## CsNi₂P₂ (space group I4/mmm, tetragonal)
DFT-PBE results
cell volume per atom: 21.4 Å³/atom

## rock salt HV (space group Fm-3m, cubic)
r2SCAN+rVV10 results
cell volume per atom: 7.5 Å³/atom

## Fe₂SiTi (space group Fm-3m, cubic)
DFT-PBEsol results
cell volume per atom: 11.1 Å³/atom

## I₄MgPb (space group P-3m1, trigonal)
r2SCAN+rVV10 results
cell volume per atom: 38.0 Å³/atom